rutile-type zinc difluoride; GGA-PBE (remark: without LO-TO splitting); highest phonon wavenumber at q = 0 (without LO–TO splitting): 480 cm⁻¹; vs experiment: highest zone-centre phonon 522 cm⁻¹ (rutile, single crystal, B2g mode)
orthorhombic TaTi (Cmmm), +2.4% uniaxial strain along [100], other dimensions held; PBEsol+SOC; calculated E_g: 0.00 eV
trigonal Cu2GaInO4 (P-3m1), +1% uniaxial strain along [0001]; GGA-PBEsol; strain averaged over the two transverse directions: -0.388 %
hexagonal CInScTa (P-6m2); PET-OMat-S (machine-learned potential); elastic constant C44: 61.90 GPa
D022 Pd3V; GGA-PBE (remark: not the ground state); density of electronic states g(E) within roughly 0.2 eV on either side of the Fermi level: 0.819 states/eV per atom; ⟨v_F⟩: 2.952 10⁵ m/s; spin polarisation near the Fermi level: 27.04 %; largest single-site spin moment (m_max): 0.437 μ_B
monoclinic GeO4Si (C2), +1.5% biaxial strain in the (001) plane, other dimensions held; HSE06@PBE; calculated E_g: 5.72 eV
hexagonal CoW (P-6m2); LDA; mean atomic volume: 12.8 Å^3/atom
La3ScBr3 (Pm-3m); PET-OMat-S (machine-learned potential); longitudinal wave velocity of the polycrystalline aggregate: 3.482 km s⁻¹; transverse wave speed c_T in a polycrystalline solid: 1.935 km s⁻¹; Debye temperature Θ_D from the average sound velocity: 197.2 K